formula & symmetry & method & share of the lattice thermal conductivity that is tunnelling between modes at 300 K by the Boltzmann equation in r2SCAN [%] & mean width of the phonons, as a share of their frequency, in r2SCAN at 300 K [%] \\
\hline
IrIn₆O₁₂ & R3̄ & Boltzmann equation in r2SCAN & 14.14 & 3.1 \\